Simulation summary

Compound & Case & Theory & Remark & Result \\
\hline
amorphous Si3N4 with surface densities of 4.3 NH2 and 4.3 NH per nm² & reaction C2H7ClNSi* + H* → C2H8ClNSi at a full inhibitor layer of dichlorodimethylsilane (bound by SiMe2Cl2 + H* → SiC2H6Cl* + HCl; 2.6 per nm²), slab cell with a surface area of 1.16 nm² & r2SCAN+rVV10 & this method missed its lab check on layers' densities and losses; its edge-sharing tetrahedra may be unusually reactive; one patch of a glass that a learned potential made; the slab has a lower form & reaction energy ΔE, products fully separated 3.49 eV \\
amorphous Al2O3 with no terminating surface groups & reaction MoCl5 → MoCl4* + Cl* at a full inhibitor layer of (dimethylamino)trimethylsilane (bound by SiMe3(NMe2) → SiC4H12N* + CH3*; 0.9 per nm²), slab cell with a surface area of 1.11 nm² & optB88-vdW//r2SCAN+rVV10 & not checked against measurements; one patch of a glass that a learned potential made & ΔEr for forming the adsorbed products from the non-interacting reactants -1.54 eV \\
W (110), bare & reaction Hf(MeCp)2Me(OMe) → C14H19HfO* + H* (by C-H scission; Hf(MeCp)2Me(OMe) = methoxo(methyl)bis(methylcyclopentadienyl)hafnium) at a full inhibitor layer of (dimethylamino)trimethylsilane (bound by SiMe3(NMe2) → SiC5H14N* + ½ H2; 2.0 per nm²), slab cell with a surface area of 1.48 nm² & optB88-vdW//r2SCAN+rVV10 & not checked against measurements; the inhibitors move aside, over an unknown barrier & ΔEr for forming the adsorbed products from the non-interacting reactants -0.41 eV \\
reaction SiCH3* → CH3* + Si* on Si-terminated tetragonal WSi2(112) & - & r2SCAN+rVV10//rev-vdW-DF2 & not checked against measurements & reaction energy relative to isolated adsorbed species, without coadsorbate interactions -0.38 eV \\
Ti(NH)I + H → Ti(NH) + HI reaction with all species adsorbed on N/Ti-terminated TiN(100) & - & RPBE//rev-vdW-DF2 & this method puts whole depositions too far uphill & reaction energy relative to isolated adsorbed species, without coadsorbate interactions 2.58 eV \\
amorphous MgAl2O4 & reaction Mg-O + H2O → Mg-OH + H-O of one molecule with one Mg-O bond, at one 2.27 Å bond picked for a low transition state, with the attacked Mg bonded to 5 O, and the leaving O to 2 Al and 2 Mg at angles of 86°, 89° and 127° to the bond & rev-vdW-DF2 on r2SCAN+rVV10 geometries & the same calculation in r2SCAN+rVV10 missed its lab check on reaction energies; a learned potential made the glass; other bonds change too; the search is unsure in glasses with a metal & reaction energy ΔE referenced to the isolated molecule and the bare glass, negative if favorable -0.50 eV \\
amorphous SiO2 with 4.1 OH/nm² & reaction W(CO)6 → W(CO)5* + CO at a full inhibitor layer of (dimethylamino)trimethylsilane (bound by SiMe3(NMe2) + H* → SiC3H9* + C2H7N; 2.8 per nm²), slab cell with a surface area of 1.45 nm² & ωB97M-V//r2SCAN+rVV10 & not checked against measurements; one patch of a glass that a learned potential made; the slab has a lower form & ΔEr for forming the adsorbed products from the non-interacting reactants 0.86 eV; ΔE_rxn (separated reactants → separated products) 0.96 eV \\
OSG network (SiCOH) of composition Si30C10O55H30 with a third as many CH3 groups as silicon atoms & reaction Si-O + HF → Si-F + H-O of one molecule with one Si-O bond, at one 1.63 Å bond selected for a low product energy, attacked Si coordinated by 3 O and 1 C, leaving O by 2 Si, Si–O–Si angle 151° & r2SCAN+rVV10 & this method missed its lab check on reaction energies; the glass is a bond-switching model & reaction energy ΔE referenced to the isolated molecule and the bare glass, negative if favorable -0.98 eV \\